DFT results

| compound | space group | theory | maximum local magnetic moment [Bohr magnetons] | magnetisation μ0M [T] | energy gain of the FM state over the most stable alternative spin configuration [meV per magnetic atom] |
|---|---|---|---|---|---|
| Cu₂MoO₅ | I4₁/a, #88 | r²SCAN+U | 0.66 | 0.00 | -9 |
| V4HO4(PO4) | P4/n | r²SCAN+U | 1.43 | 0.00 | -36.2 |